Formula	Theory	Remark	Result
Al (111)/Li₃P (0001) interface	r²SCAN+rVV10 with HSE06 band edges	this method failed a lab check: a barrier's change between two metals on one substrate	electron barrier 0.150 eV; hole barrier 1.13 eV
MnPt (101)/ZnSiN₂ (010) interface	r²SCAN+rVV10 with HSE06 band edges	this method failed a lab check: a barrier's change between two metals on one substrate	electron barrier 2.51 eV; hole barrier 2.37 eV
Al₀.₉Si₀.₁O₀.₉₄N₀.₄/4H-SiC interface	r²SCAN with hybrid band edges	a learned potential made the glass; this method failed a lab check: barrier for electrons	electron barrier 0.923 eV
TaO₂ (110)/MgI₂ (0001) interface	r²SCAN+rVV10 with HSE06 band edges	this method failed a lab check: a barrier's change between two metals on one substrate	electron barrier 1.31 eV; hole barrier 2.83 eV
Au (100)/CaS (100) interface	r²SCAN+rVV10 with HSE06 band edges	this method failed a lab check: a barrier's change between two metals on one substrate	electron barrier 1.46 eV; hole barrier 1.94 eV
PtSe₂ (0001)/AlN (101̄0) interface	r²SCAN+rVV10 with HSE06 band edges	this method failed a lab check: a barrier's change between two metals on one substrate	electron barrier 3.73 eV; hole barrier 1.92 eV
Fd-3m LiGa(110) on Pa-3 MgSe2(100)	r²SCAN+rVV10 with HSE06 band edges	this method failed a lab check: a barrier's change between two metals on one substrate	electron barrier 1.47 eV; hole barrier 1.19 eV
Pd₃B (001)/AlGaN₂ (100) [wurtzite (11-20)] interface, fit 3	r²SCAN+rVV10 with HSE06 band edges	this method failed a lab check: a barrier's change between two metals on one substrate	electron barrier 2.14 eV; hole barrier 2.25 eV
Mo₃B₂ (100)/Ba₃As₂O₈ (011̄2) interface	r²SCAN+rVV10 with HSE06 band edges	this method failed a lab check: a barrier's change between two metals on one substrate	electron barrier 1.78 eV; hole barrier 4.49 eV
Nb₅Si₃ (100)/CaO (100) interface	r²SCAN+rVV10 with HSE06 band edges	this method failed a lab check: a barrier's change between two metals on one substrate	electron barrier 1.58 eV; hole barrier 3.73 eV
IrO₂ (100)/cubic GaN (110) interface	r²SCAN+rVV10 with HSE06 band edges	this method failed a lab check: a barrier's change between two metals on one substrate	electron barrier 1.48 eV; hole barrier 1.52 eV
Co₂FeAl (100)/NaCl (100) interface	r²SCAN+rVV10 with HSE06 band edges	this method failed a lab check: a barrier's change between two metals on one substrate	electron barrier 1.88 eV; hole barrier 4.81 eV